Computed values

BC8 germanium, (1 1 0) facet, H-passivated thin film, t = 4.9 Å / MACE-MPA-0 (machine-learned potential) / surface energy relative to the bulk and H2 molecules: 0.220 J/m²